compound & space group & case & theory & result \\
\hline
YMgAuO3 & P21/m & - & DFT-r2SCAN & magnetic moment 0.00 μB per atom \\
tetragonal NiB$_3$ (nickel boride) & No. 139 & - & the learned potential PET-OMATPES, at its own relaxed structure and not DFT's & volume in a learned potential, at its own relaxed structure 8.67 Å³ per atom; formation energy in a learned potential, at its own relaxed structures 0.250 eV per atom; energy above rivals in a learned potential, at its own relaxed structures 373 meV per atom \\
triclinic SrNi$_2$O$_4$ (strontium nickel oxide) & No. 2 & double counting: following, kelvin: 600 & PBEsol+DMFT at 600 K, paramagnetic & gap of the paramagnet by DMFT 0.3 eV; paramagnet's largest lasting local moment along one axis by DMFT 1.00 μB; largest instantaneous local moment along one axis by DMFT 1.36 μB \\
monoclinic SbBSeS$_3$ & No. 14 & - & r²SCAN+rVV10 & formation energy -0.28 eV per atom \\
VMoS4F & R3m & - & r²SCAN+rVV10 & density 4.00 g/cm³; energy above competing phases 283 meV/atom; cohesive energy 4.53 eV/atom \\
RbLi3TiS4 & P-1 & - & HSEsol & magnetic moment 0.00 μB per atom \\
monoclinic ErOHSe & No. 14 & - & r²SCAN+rVV10 & volume 15.4 Å³ per atom \\
tetragonal ThFe$_2$Ge$_2$ (thorium iron germanide) & No. 139 & - & DFT-r2SCAN & formation energy -0.42 eV per atom \\
monoclinic CeFeC$_2$ (cerium iron carbide) & No. 9 & - & DFT-r2SCAN & largest altermagnetic splitting 0.59 eV; mean altermagnetic splitting 0.090 eV; lead of the best altermagnetic order over the best other 19.0 meV per magnetic atom \\
FeRe2N3 & P4/mmm & no spin & DFT-r2SCAN & volume 10.3 Å³ per atom \\
hexagonal BeV$_3$N$_4$ (beryllium vanadium nitride) & No. 186 & - & DFT-r2SCAN & formation energy -1.21 eV per atom \\
rhombohedral InAlO$_3$ (indium aluminum oxide) & No. 161 & - & DFT-HSE06 & formation energy -2.33 eV per atom \\